First-principles data

When the reaction WCp2* → W(cyclo[CCHCHCHCH])(Cp)* + H* on W(110) is calculated with r2SCAN+rVV10//rev-vdW-DF2 (remark: this method puts whole depositions too far uphill), the reaction energy (each species adsorbed separately) is -0.80 eV.
We ran PBEsol on wurtzite AlN with In on 16.7% of the cation sites (stress-free, one quasi-random Al40In8N48 cell) (remark: the same calculation in r2SCAN+rVV10 missed its lab check) and found that its optical permittivity perpendicular to c is 4.99 and its optical permittivity along c is 5.23.
We ran transition-state theory on rev-vdW-DF2//r2SCAN+rVV10 on the reaction O-H* + hexyne → O-(hexyne·H)* (hexyne = 3-hexyne) on TiN(111), with a full layer of O in the places of the next N, and H on one O in three (0.93 nm² cell, gas at 10 Pa) (remark: this method missed its lab check on sticking probabilities; a higher saddle may lie on the way; its electronic state is in doubt) and found that its Arrhenius activation energy of the reaction from the adsorbed state (250 °C) is 0.78 eV, its log10 of the rate constant of the reaction from the adsorbed state in s⁻¹ (250 °C) is 5.0, its log10 of the reverse rate constant in s⁻¹ (250 °C) is 1.7 and its log10 of the forward rate per site in s⁻¹, ignoring the reverse reaction (250 °C) is -1.3.
When the reaction SiH₂(OH)-SiH₃ + HF₂⁻ (Si-Si cleavage, aqueous, Si cluster model) (3 added explicit waters, c(etchant) = 1 mol/L, along the associative path) is calculated with ωB97M-V/SMD//B3LYP-D4 (remark: this method missed its lab check; the change with temperature is unreliable), the Gibbs energy barrier at 80 °C (largest rise from the reactants or any minimum reached first) is 69.8 kJ/mol and the log10 of the Eyring rate per bond in s⁻¹ (80 °C, 1 mol/L of etchant) is 2.5.
We ran B3LYP-D4/C-PCM on the second transition state in the aqueous cleavage of the Si-N bond of Si(OH)3-NH2 (a cluster model of silicon nitride) by NH2OH (by its O) (3 further explicit waters, etchant at 1 mol/L, associative path; at this point: H transfer) and found that its Si-N distance (bond to the leaving group) is 1.958 Å and its magnitude of the imaginary frequency is 961 cm-1.
We ran r2SCAN+rVV10 on the band of the O-H stretch of OH bonded to two Hf (one mode per cell) at the reacting site before the step O-H* + O-HfCl3* → (O)2HfCl2* + HCl (earlier: HfCl4 binds at O-H and loses Cl as HCl) on (1̄11) facet of monoclinic HfO₂ hydroxylated to 2.3 terminal and 2.3 bridging OH sites per nm² (in-plane cell area of 1.3 nm²) (remark: not checked against measurements) and found that its infrared intensity (per cell, field normal to the surface) is 1.9 km/mol.
When a substitutional Pt dopant in diamond cubic Si in Fd3̄m, cubic (charge -1, spin 1/2, about C1 symmetry, nucleus: Si with 4 Si at 2.35 to 2.36 Å, 5.97 Å from the atom with the most spin, mean of 2 alike) is calculated with DD-PBE0 on HSE06 geometries (remark: not the lowest state that a search found; the ground state is unsure; the isotropic part lacks core polarization), the isotropic ²⁹Si hyperfine coupling a is -32.5 MHz and the axial ²⁹Si hyperfine coupling b (A∥ = a + 2b) is -3.98 MHz.
We ran PW6B95-D3(BJ)//ωB97X-D3(BJ) on the oxidative addition reaction RhCl₃ + HI → RhHCl₃I in the gas phase (remark: the same calculation in ωB97M-V missed its lab check on transition metals' reaction enthalpies; a ground state's spin is unsure; a species has a lower, rearranged form) and found that its reaction enthalpy at 298 K is -33.2 kJ/mol.
When an N atom (bonded to 2 C, and to Al of the surface) of intact adsorbed pyridine on pristine α-Al₂O₃(0001) (surface coverage 0.73 nm⁻²) is calculated with r2SCAN on r2SCAN+rVV10 geometries (remark: less sure, as electrons probably drifted into a level that the hole pulls down), the Bader charge of N (with the core hole, counting its charge) is -1.27 e and the adsorbate's gain of Bader electrons with the core hole (which overstates the charge transfer) is 0.10.
We ran HSE06 (partly with r2SCAN force constants) + T-matrix and Boltzmann transport on a Mg dopant on an Al site in cubic AlP (q = -1, n_def = 1 × 10²⁰ cm⁻³, no scattering by free carriers) (remark: the same calculation in r2SCAN missed its lab check on dopants that give free carriers; the defect's scattering is probably a little low) and found that its reduction of the lattice thermal conductivity at 300 K is 29 % and its added thermal resistivity at 300 K is 3.9 m K/kW.
When the Si–O bond-breaking reaction in the etching of SiO₂ by aqueous OH⁻ with N(CH₃)₄⁺, modeled by the Si(OSiH₃)F₂-OSiH₃ cluster (with 3 extra water molecules treated explicitly, 1 mol L⁻¹ preassembled etchant, via an associative pathway) is calculated with ωB97M-V/SMD//B3LYP-D4 (remark: this method missed its lab check), the electronic energy of the reactant complex relative to the separated reactants is -40.9 kJ/mol, the electronic energy of the first transition state relative to the separated reactants (Si-O forms and H transfer) is -32.2 kJ/mol, the electronic energy of the intermediate relative to the separated reactants (adduct) is -147.6 kJ/mol, the electronic energy of the second transition state relative to the separated reactants (Si-O breaks) is -80.6 kJ/mol and the electronic energy of the product complex relative to the separated reactants is -134.6 kJ/mol.
When Sn(NMe2)4 adsorbed on bare α-quartz SiO2(0001), closed by siloxane bridges (molecular adsorbate, areal density 0.70 nm⁻²) is calculated with r2SCAN+rVV10, the deformation energy of the surface is 0.03 eV, the deformation energy of the adsorbate is 0.16 eV, the interaction energy of the deformed adsorbate and surface is -0.88 eV and the nonlocal dispersion term of the adsorption energy is -0.57 eV.
We ran scalar-relativistic CCSD(T) on a single gas-phase pair of neutral Se and Rh atoms (lowest-energy electronic solution found, vs. two non-interacting atoms) (remark: not checked against measurements) and found that its interaction energy (0.45 Å apart) is 3195.6 eV, its interaction energy (0.5 Å apart) is 2270.7 eV, its interaction energy (0.6 Å apart) is 1220.3 eV, its interaction energy (0.7 Å apart) is 715.6 eV, its interaction energy (0.8 Å apart) is 441.3 eV and its interaction energy (0.9 Å apart) is 276.8 eV.
We ran LDA on HfO₂ in the polar orthorhombic Pca2_1 structure doped with Sn at 6.25% of cation sites and containing uncompensated O vacancies at 1.56% of O sites (stress-free, one Hf₃₀Sn₂O₆₃ SQS, homogeneous ferroelectric reversal along the tetragonal-mediated path) (remark: not checked against measurements; the tetragonal structure is distorted) and found that its switching barrier is 69.6 meV per formula unit, its energy of the reversed state relative to the start, with the dopants left in place is 29.4 meV per formula unit and its spontaneous polarization (half the charge switched along c) is 51.9 μC/cm².
We ran HISS on a single N-for-O substitution in an amorphous InGaZnO₄ model obtained by cooling at 3 K ps⁻¹ (first coordination shell of the O site before defect formation: Ga 1.85 Å, Zn 1.96 Å, In 2.16 Å, In 2.38 Å) (remark: a learned potential made the glass; not checked against measurements, and a related check on crystals missed; one site in one model) and found that its reaction energy of filling the O vacancy (negative if favourable) (from ½N2, charge 0 when empty and -1 when filled, Fermi level at the conduction band minimum) is -0.95 eV and its reaction energy of filling the O vacancy (negative if favourable) (from ½N2, charge +2 when empty and -1 when filled, Fermi level at the conduction band minimum) is -3.20 eV.
When a Ga atom (bonded to 5 O at 1.91 to 2.02 Å) in amorphous In-Ga-O with In:Ga = 1:5 (defect-free quenched configuration #2) is calculated with r2SCAN with semicore states (remark: such values missed their lab check; a learned potential made the glass), the quadrupole coupling C_Q of ⁷¹Ga is 16.1 MHz.